Calculated properties

Si_Zr defect in a TiN(111)/orthorhombic Hf0.5Zr0.5O2/TiN(111) capacitor, site 2.1 Å from the electrode's outer plane (interface 1), 6 O neighbours, 6.3×10¹³ /cm² / HSE06 (remark: one site in one model; the defect moves or rebonds away from this site; includes another atom's leaving its site; run without spin) / defect-to-electrode electron transfer (Bader charge analysis): -0.18 / Bader charge of the Si atom: -0.44 e
am-InGaZnO4 with a surface OH concentration of 6.9 per nm², surface O atom (bonded to H and Ga, and to Si of the adsorbate; donating an H bond to O; 0.4 Å above the adsorbate-free surface's top heavy atom) beside intact adsorbed SiH2Cl2, at a coverage of 0.86/nm² / r2SCAN on r2SCAN+rVV10 geometries (remark: one small patch, and a learned potential made the glass; the surface is metastable, as it has a lower form; at best metastable, as a reacted form is lower) / ground-state q_Bader(O): -1.42 e / O Bader charge (core-hole state, incl. hole charge): -0.88 e
TiSi2 (titanium disilicide) (Cmcm, no. 63), diffusion of interstitial F / PBEsol on rescaled r2SCAN geometries (remark: not checked against measurements) / classical (010) in-plane migration barrier (no ZPE): 0.39 eV / ZPE-corrected (010) in-plane migration barrier (ZPE from r2SCAN): 0.38 eV
Cl–Kr pair (neutral atoms, isolated), unrestricted formalism, lowest electronic state obtained / scalar-relativistic r2SCAN / Nα − Nβ at R = 0.5 Å: 3 / Nα − Nβ at R = 0.6 Å: 3 / Nα − Nβ at R = 0.7 Å: 3 / Nα − Nβ at R = 0.8 Å: 1 / Nα − Nβ at R = 0.9 Å: 1 / Nα − Nβ at R = 1 Å: 1
reaction Ti(CH3CH(CH2)CH3)CpCl2* + H* → TiCpCl2* + CH3CH(CH3)CH3* on Al-terminated γ-TiAl(110) / harmonic transition-state theory on RPBE//rev-vdW-DF2 (remark: the barrier may be far too high, as the path may not begin at the reactant's lowest pose) / log10 of the site-normalized forward rate constant in s⁻¹ at unit coverages, 200 °C: 0.4 / log10 of the site-normalized forward rate constant in s⁻¹ at unit coverages, 300 °C: 2.7 / log10 of the site-normalized forward rate constant in s⁻¹ at unit coverages, 400 °C: 4.3
Ru(C2H4)F4* → RuF4* + C2H4* on Ru(0001) / rev-vdW-DF2 (remark: this method missed its lab check) / activation energy from the adsorbed reactant: 0.64 eV
4H-SiC:N (P63mc, [N] = 1.0×10²¹ cm⁻³, 2.08% of C sites), neutral impurity under periodic boundary conditions, cubic-like (k) site surrounded by 4 Si, site-symmetry group 3m, cell held at the undoped r2SCAN lattice, without spin-orbit coupling / TASK on r2SCAN geometries (remark: not checked against measurements; another form is close in energy, and other methods may prefer it) / rms electron–impurity matrix element times supercell volume at momentum transfer 1.18 Å⁻¹, 0.00 eV from the band edge: 63 eV Å³
oxidation of the Si–H bond in the silicon cluster model Si(SiH3)2(OH)–H by aqueous H2O2, multistep oxidation in 1 M etchant with 3 extra explicit solvent waters / PBE0-D3(BJ)/SMD//B3LYP-D4 (remark: this method missed its lab check; the change with temperature is unreliable) / log10 k (Eyring, per bond, k in s⁻¹, 80 °C, 1 M etchant): -5.0